DFT results

CrSn2O6 (#14) by r2SCAN+U+rVV10 => energy of formation -1.98 eV per atom
CuMnOSe (#7) by r2SCAN+rVV10 => calculated band gap 0.00 eV
half-Heusler ZrNiSn (F-43m) by r2SCAN meta-GGA => shear modulus 81 GPa, Young's modulus 202 GPa [expt.: shear modulus = 75.1 GPa (half-Heusler, isotropic polycrystal, printed as c44, RUS), Young's modulus = 187.7 GPa (half-Heusler, polycrystal, RUS)]
Ni3MnFeGaO8 (R3m) by r2SCAN+U => energy of formation -1.65 eV per atom
CoTiW2S6 (#57) by r2SCAN+rVV10 => density 6.81 g/cm³, energy above competing phases 47 meV/atom, cohesive energy 5.50 eV/atom, states at Fermi level 0.19 per eV per atom
ordered Na0.5Li1.5SrS2 (#156) by HSE06 hybrid DFT => calculated band gap 3.91 eV
NiCu7 (#225) by r2SCAN meta-GGA => net moment 0.00 μB per atom
Ti3Ta3Mn6Ge5Si (#38), element: Si, hole: whole by r2SCAN, with a whole hole (remark: may be 1 to 2 eV off in a magnet with no gap) => first inflection of the Si K edge with a whole hole 1838.7 eV, first peak of the Si K edge with a whole hole 1842.8 eV, tallest peak of the Si K edge with a whole hole 1842.8 eV
cubic SrVO3 (Pm-3m), double counting: following, bands: r2scan, kelvin: 600 by r2SCAN+DMFT at 600 K, paramagnetic => paramagnet's gap by DMFT 0.0 eV, paramagnet's largest lasting local moment along one axis by DMFT 0.39 μB, largest instantaneous local moment along one axis by DMFT 1.56 μB
Ta2VO7 (#62) by r2SCAN+U+rVV10 => volume 11.2 Å³ per atom
CaSiAs2S6 (#4) by r2SCAN meta-GGA => energy of formation -0.76 eV per atom
SiB2P2 (#109) by r2SCAN meta-GGA => shear modulus 139 GPa, Young's modulus 317 GPa